DFT results

Crystal	Case	Theory	Remark	Result
Ru (0001), bare	reaction Ru(tmm)(CO)3 → C7H5O3Ru* + H* (by C-H scission; Ru(tmm)(CO)3 = tricarbonyl(trimethylenemethane)ruthenium) at a full inhibitor layer of acetylacetone (enol) (bound by Hacac → C5H7O2* + ½ H2; 2.5 per nm²), surface cell area 1.57 nm²	rev-vdW-DF2//r²SCAN+rVV10	not checked against measurements	apparent activation energy relative to the separated reactants 1.42 eV; ΔE‡ (from the adsorbed state) 1.89 eV; ΔETS, inhibited minus uninhibited surface, each at its best site 4.45 eV; energy of the adsorbed products relative to the separated reactants 0.62 eV
amorphous SiO2 surface bearing 4.1 OH groups per nm²	reaction [CH3O3S]* + HfCl4 → Cl* + [CH3O3S]HfCl3 at a full inhibitor layer of methanesulfonic acid (bound by MeSO3H + OH* → CH3SO3* + H2O; 3.4 per nm²), surface cell area 1.45 nm²	ωB97M-V//r²SCAN+rVV10	not checked against measurements; one patch of a glass that a learned potential made; the slab has a lower form	apparent activation energy relative to the separated reactants -0.22 eV; ΔE‡ (from the adsorbed state) 1.29 eV; energy of the adsorbed products relative to the separated reactants -0.97 eV; reaction energy to the fully separated products, referenced to the separated reactants 0.46 eV
W (110), bare	reaction Mo(NtBu)2(NMe2)2 → Mo(NtBu)(NMe2)2* + NtBu* (Mo(NtBu)2(NMe2)2 = bis(tert-butylimido)bis(dimethylamido)molybdenum) at a full inhibitor layer of 3-hexyne (bound by hexyne → C6H9* + ½ H2; 3.4 per nm²), less one molecule per cell,, surface cell area 1.48 nm²	rev-vdW-DF2//r²SCAN+rVV10	not checked against measurements; from a constrained structure, not a true saddle	apparent activation energy relative to the separated reactants 4.32 eV; ΔE‡ (from the adsorbed state) 5.10 eV; ΔETS, inhibited minus uninhibited surface, each at its best site 8.78 eV
β-Si3N4(0001) with 6.0 Si-H and 6.0 NH per nm²	reaction N-H* + RuO4 → N-RuO3(OH)*, 1.50 nm² cell	optB88-vdW//r²SCAN+rVV10	r2SCAN+rVV10 missed its lab check on barriers	apparent activation energy relative to the separated reactants 1.10 eV
amorphous Al2O3 with 7.2 OH per nm²	reaction O-H* + MoCl5 → O-MoCl4* + HCl at a full inhibitor layer of iodoethane (bound by EtI + H* → C2H5* + HI; 4.5 per nm²), 1.11 nm² cell	HSE06-D3(BJ)//r²SCAN+rVV10	not checked against measurements; from a constrained structure, not a true saddle; one patch of a glass that a learned potential made; the slab has a lower form	apparent activation energy relative to the separated reactants 0.26 eV; ΔE‡ (from the adsorbed state) 1.55 eV; ΔETS, inhibited minus uninhibited surface, each at its best site 1.71 eV
amorphous HfO2 surface bearing 6.7 OH groups per nm²	reaction O-H* + WCl5 → O-WCl4* + HCl, surface cell area 1.19 nm²	ωB97M-V//r²SCAN+rVV10	r2SCAN+rVV10 missed its lab check on barriers; a higher saddle may lie on the way; one patch of a glass that a learned potential made; other bonds change too; the saddle may be that of another motion	apparent activation energy relative to the separated reactants -2.28 eV
Cu (111), bare	reaction Hf(NEtMe)4 → C12H31HfN4* + H* (by C-H scission; Hf(NEtMe)4 = tetrakis(ethylmethylamido)hafnium) at a full inhibitor layer of 3-hexyne (bound by hexyne → C6H9* + ½ H2; 2.7 per nm²), surface cell area 1.48 nm²	rev-vdW-DF2//r²SCAN+rVV10	not checked against measurements; an unconfirmed saddle; the inhibitors move aside, over an unknown barrier	apparent activation energy relative to the separated reactants 0.95 eV; ΔE‡ (from the adsorbed state) 1.61 eV; ΔETS, inhibited minus uninhibited surface, each at its best site 1.70 eV